Simulation summary

ωB97M-V without VV10//ωB97X-D3(BJ) run on gaseous ZnFBr, name: bromofluorozinc (remark: not checked against measurements) finished: mean static electronic polarizability volume α′ = 6.44 Å3